DFT results

Crystal & Symmetry & Case & experiment & Theory & Remark & Result \\
\hline
Al1 P1 S1 Se3 & P1, No. 1 & - & - & r2SCAN & - & V/N 25.8 Å³ per atom \\
Hf1 Mg1 Pt1 Ru1 & F$\bar{4}$3m, No. 216 & - & - & r2SCAN & - & formation enthalpy -0.82 eV/atom \\
Ga2S2Te & Cc & - & - & LDA & - & B$_{0}$ 34 GPa \\
InGa5Sb6 & Pmm2 & - & - & PET-OMat-S (machine-learned potential) & - & frequency of the lowest Γ-point optical mode (negative values denote imaginary frequencies) 35.60 1/cm; orientation-averaged phonon thermal conductivity at room temperature 10.56 W/(m·K); isotopically pure lattice thermal conductivity κ$_{pure}$ at room temperature, averaged over x, y and z 10.67 W/(m·K) \\
As1 Ba1 Pt2 & I$\bar{4}$2d, No. 122 & -2% uniaxial strain along [110] & - & HISS & - & energy relative to the unstrained structure 1.051 meV atom⁻¹; uniaxial stress (tension positive) -0.614 GPa \\
HgZn5S5Se & P3m1 & - & - & PET-MAD-S 1.6 (machine-learned potential) & without LO-TO splitting & highest phonon wavenumber at q = 0 (without LO–TO splitting) 339 1/cm \\
Al2 Co5 & R$\bar{3}$m, No. 166 & - & - & SevenNet-0 (machine-learned potential) & - & formation enthalpy -0.27 eV/atom \\
Ir1 Ni1 Pt1 V1 & Pmmm, No. 47 & - & - & r2SCAN & - & formation enthalpy -0.41 eV/atom \\
Ca2 Mg1 Pd2 & Immm, No. 71 & - & - & PBEsol & - & bulk resistivity at room temperature 6.9 uOhm cm \\
FeB-type TiSi & - & +2.25% shear strain between [100] and [010] & - & HSE06 & without LO-TO splitting & highest phonon wavenumber at q = 0 (without LO–TO splitting) 475 1/cm \\
Mg1 S1 & P4$_{2}$/mnm, No. 136 & at 4 GPa & Mg1 S1 (Fm-3m) at ambient pressure: refractive index 2.271 (at 589 nm, 298 K) & HSE06+BSE & - & refractive index at 589 nm including excitonic effects 2.201 \\
Nb2 O6 Pb1 & C2/m, No. 12 & - & - & AM05 & - & orientationally averaged effective hole mass (harmonic average) 0.723 m_0 \\